| Compound | Symmetry | Case | Functional | Remark | Result |
|---|---|---|---|---|---|
| La2Ni2Zn | C2/m | - | PBEsol | - | bulk modulus B_0 81 GPa |
| strontium indium oxide Sr2In2O5 | C2/m, no. 12 | - | HSE06 | - | calculated band-gap energy 3.07 eV |
| Y-Co-Ga compound YCo2Ga2 | P4/nmm, no. 129 | - | HSE06 | doubtful: it includes the strain energy of another functional's geometry | formation energy per atom -0.18 eV atom⁻¹ |
| SnGe3S2Te2 | Pm, no. 6 | substitutional antimony on the germanium site (next to 1 S), substituted fraction x = 1/12 | r2SCAN | - | calculated occupied-unoccupied gap 0.000 eV |